{"formula": "CdGeSe4Zn", "sg": "I-4", "xc": "PET-MAD-S 1.6 (machine-learned potential)", "E_form [eV/atom]": -0.6}
{"formula": "ordered Ge0.2Si0.8", "sg": "R-3m", "xc": "PBE0", "theoretical E_g (direct) [eV]": 2.625}
{"formula": "Ag2Sb", "sg": "C2/c", "xc": "SevenNet-l3i5 (machine-learned potential)", "remark": "doubtful: it relaxed to a cell whose proportions differ from the given one's by over 8%; without LO-TO splitting", "highest phonon wavenumber at q = 0 (without LO–TO splitting) [cm-1]": 107}
{"formula": "AsLa2O2", "sg": "I4/mmm", "xc": "LDA", "E_form [eV/atom]": -2.9}
{"formula": "CaCdSe5Zn3", "sg": "Imm2", "xc": "r2SCAN+rVV10", "CBM effective mass [m0]": 0.15}
{"formula": "CoNiSi2", "sg": "P4mm", "case": "on the lattice of PtNiSi2", "xc": "PBEsol", "near-Fermi-level density of states (DOS, window half-width ≈ 0.2 eV) [states/eV per atom]": 0.629, "Fermi velocity averaged over the Fermi surface [10⁵ m/s]": 2.565, "spin polarization around the Fermi energy [%]": -42.32, "largest on-site spin moment [Bohr magnetons]": 0.231, "isotropically averaged Drude plasma energy [eV]": 3.749, "basal-plane Drude plasma energy ħω_p [eV]": 3.560}
{"formula": "GaIn5P4Sb2", "sg": "C222", "case": "-0.5% uniaxial strain along [010]", "xc": "PBEsol", "strain energy [meV atom⁻¹]": 0.106, "uniaxial stress (+ tensile, − compressive) [GPa]": -0.234}
{"formula": "AuCaGe", "sg": "P-6m2", "case": "on the lattice of BaAuGe", "xc": "PBEsol", "frequency of the lowest Γ-point optical mode (negative values denote imaginary frequencies) [cm-1]": 37.99}
{"formula": "Co2Ge2Y", "sg": "I4/mmm", "case": "+3% biaxial strain in the (001) plane", "xc": "BEEF-vdW", "frequency of the lowest Γ-point optical mode (negative values denote imaginary frequencies) [cm-1]": 127.9}
{"formula": "CNNb2", "sg": "P63/mmc", "xc": "HSE06", "near-Fermi-level density of states (DOS, window half-width ≈ 0.2 eV) [states/eV per atom]": 0.303}
{"formula": "wurtzite BeTe", "sg": "P63mc", "xc": "PET-MAD-S 1.6 (machine-learned potential)", "atomic volume [Å³/atom]": 23}
{"formula": "FeIr6Ru", "sg": "Cmmm", "xc": "mBEEF", "remark": "not the ground state; doubtful", "alloy formation enthalpy from the I4/mmm parent compounds RuIr3 and FeIr3 [meV atom⁻¹]": 6.653}
{"formula": "MnTa2W3", "sg": "R-3m", "xc": "HSE06", "remark": "doubtful", "VRH shear modulus G [GPa]": 89.60, "Hill-averaged Young's modulus [GPa]": 238.8, "elastic tensor component C11 [GPa]": 411.6, "elastic tensor component C12 [GPa]": 200.8, "elastic tensor component C13 [GPa]": 145.2, "elastic tensor component C33 [GPa]": 350.7}
{"formula": "GaO8P2Rb3", "sg": "C2/m", "xc": "PBEsol", "incompressibility [GPa]": 71}
{"formula": "CsRbSe", "sg": "F-43m", "xc": "MS1", "E_form [eV/atom]": -1.2}
{"formula": "NbRuTi", "sg": "I4mm", "xc": "mBEEF", "near-Fermi-level density of states (DOS, window half-width ≈ 0.2 eV) [states/eV per atom]": 0.381, "Fermi velocity averaged over the Fermi surface [10⁵ m/s]": 5.946}
{"formula": "Ti2TaRh3", "sg": "P4/mmm", "xc": "PBEsol", "atomic volume [Å³/atom]": 15}
{"formula": "AuLaS3Sr", "sg": "Cmcm", "xc": "vdW-DF", "remark": "doubtful", "CBM effective mass [m0]": 0.33}
{"formula": "C2Ge2TaV3", "sg": "P3m1", "xc": "OFR2", "E_form [eV/atom]": -0.5}
{"formula": "Ag2CaSe4Sn", "sg": "I-42m", "xc": "PBEsol", "theoretical band-gap energy [eV]": 0.5}
{"formula": "CdPb2SnTe4", "sg": "P4mm", "case": "-1.6% biaxial strain in the (110) plane", "xc": "PET-OMAD-S (machine-learned potential)", "strain energy [meV atom⁻¹]": 6.383, "mean in-plane normal stress in the tension-positive convention [GPa]": -2.144}
{"formula": "I", "sg": "P2/c", "xc": "LDA", "frequency of the lowest Γ-point optical mode (negative values denote imaginary frequencies) [cm-1]": 36.93}
{"formula": "ordered MgHf0.5Ti0.5O3", "sg": "R3", "xc": "SevenNet-0 (machine-learned potential)", "atomic volume [Å³/atom]": 11}
{"formula": "C4GeMoW2", "sg": "P3m1", "case": "+1% biaxial strain in the (11-20) plane", "xc": "PET-OMat-S (machine-learned potential)", "atomic volume [Å³/atom]": 13}